Computed values

[HSE06 ΔSCF on r²SCAN+rVV10 geometries] amorphous SiO2 with a surface OH density of 4.1 nm⁻², surface O atom (bonded to Si, and to Si of the adsorbate; accepting an H bond from O; 0.4 Å below the adsorbate-free surface's top heavy atom) beside the adsorbed product of the step O-H* + SiPh(OMe)3 → O-SiPh(OMe)2* + MeOH, surface coverage 0.69 nm⁻² (remark: its lab check passed, but had no case like this; one small patch, and a learned potential made the glass; the surface is metastable, as it has a lower form; the product may have lower forms): O 1s XPS peak position on a binding-energy scale zeroed at the adsorbate-free surface's vacuum level and calibrated with one measured line = 538.26 eV, O 1s binding energy shift relative to the substrate peak = 0.09 eV
[r²SCAN ΔSCF on r²SCAN+rVV10 geometries] clean monoclinic HfO2(-111) slab, surface O atom (bonded to 2 Hf, and to Si of the adsorbate; 0.1 Å above the adsorbate-free surface's top heavy atom) beside reacted SiMe3(NHSiMe3) (split into C3H9Si (on O) and C3H10NSi (on Hf)), surface coverage 0.76 nm⁻² (remark: its lab check passed, but had no case like this; other products may be lower): O 1s XPS peak position on a binding-energy scale zeroed at the adsorbate-free surface's vacuum level and calibrated with one measured line = 536.25 eV, O 1s binding energy shift relative to the substrate peak = 0.76 eV, initial-state contribution to the O 1s core-level shift relative to the substrate peak = 0.13 eV, final-state component of the O 1s CLS (referenced to the substrate line) = 0.63 eV
[PBEsol ΔSCF on r²SCAN+rVV10 geometries] O-covered Mo(110) (0.50 ML, threefold sites, 2×1), O atom (bonded to C; O-C 1.14 Å; one of 3 alike) of intact adsorbed Mo(CO)6, surface coverage 0.89 nm⁻² (remark: its lab check passed, but had no case like this; at best metastable, as a reacted form is lower): BE(O 1s) relative to the Fermi edge with single-line experimental calibration = 532.78 eV
[r²SCAN ΔSCF] O-enriched TiN(001)/monoclinic HfO2(010)/TiN(001) heterostructure (O excess of 3.7 nm⁻²), O atom (bonded to 4 Hf at 2.15 to 2.40 Å; 4.3 Å into the monoclinic HfO2(010) from the electrode's outer plane) in a stack (remark: atoms' shifts narrowly missed their lab check; one small model of the interface; the oxide's binding energies are probably too high): O 1s XPS peak position in binding energy (EF = 0, calibrated to one measured peak) = 531.13 eV